AlI3Mn [R-3, rhombohedral], (0001) slab by r²SCAN+U+rVV10 => E_surf 0.12 J/m²
Cs4F9Gd2H3Na2 [Pm-3m, cubic], (100) slab by r2SCAN meta-GGA => E_surf 0.34 J/m²
Al17Ca48Hf [P-1, triclinic], (001) slab by r2SCAN meta-GGA => E_surf 0.61 J/m²
C3Hf2Ta [C2/m, monoclinic], (131) slab by r2SCAN meta-GGA => E_surf 1.76 J/m²
LiO6Pr2Ta [P21/c, monoclinic], (101) slab by r2SCAN meta-GGA => E_surf 1.06 J/m²
AlCuHgMgTe4 [I-4, tetragonal], (102) slab by r2SCAN meta-GGA => E_surf 0.33 J/m²
As2MoNbS4 [P-1, triclinic], (001) slab by r2SCAN meta-GGA => E_surf 0.05 J/m²
As5B8P2Sb [Pm, monoclinic], (012) slab by r2SCAN meta-GGA => E_surf 1.30 J/m²
Ir3Ti2Zn [C2/m, monoclinic], (310) slab by DFT (PBEsol) => E_surf 2.23 J/m²
Nb5Os2W [R-3m, rhombohedral], (01-15) slab by r2SCAN meta-GGA => E_surf 3.09 J/m²
OPa3 [Immm, orthorhombic], (051) slab by r2SCAN meta-GGA => E_surf 1.50 J/m²
O9Si4Sr [P321, trigonal], (02-21) slab by r2SCAN meta-GGA => E_surf 1.33 J/m²